Simulation summary

| Formula | Symmetry | Theory | C$_{11}$ [GPa] | C$_{12}$ [GPa] | C$_{13}$ [GPa] | C$_{33}$ [GPa] | C$_{44}$ [GPa] | C$_{66}$ [GPa] |
|---|---|---|---|---|---|---|---|---|
| Sr$_2$Pt$_3$CuSi$_4$ | P$\bar{4}$m2 | DFT (r2SCAN) | 193 | 62.6 | 98.3 | 172 | 62.6 | 32.0 |